Calculated properties

orthorhombic CaMg₂Te₃ (calcium magnesium telluride) (Immm) by TASK → me* 0.41 m_e
trigonal Y₃LuO₆ (yttrium lutetium oxide) (P3m1) by r2SCAN meta-GGA → me* 0.81 m_e
trigonal Rb₂InScS₄ (rubidium indium scandium sulfide) (P3̄m1) by r2SCAN meta-GGA → me* 0.96 m_e
rhombohedral YAl₃O₆ (yttrium aluminum oxide) (R3̄) by r2SCAN meta-GGA → me* 0.46 m_e
monoclinic TlNbO₄ (thallium niobium oxide) (P2/c) by r2SCAN meta-GGA → me* 0.88 m_e
monoclinic Mg₂Zn₄Se₄TeS (Cm) by r2SCAN meta-GGA → me* 0.16 m_e
hexagonal KVI₃ (potassium vanadium iodide) (P6₃/mmc) by DFT (PBEsol) (remark: not the ground state; doubtful: the gap is so narrow that the bands may be inverted) → me* 0.72 m_e
tetragonal PbMg₂SiAs₄ (I4̄) by BEEF-vdW → me* 0.06 m_e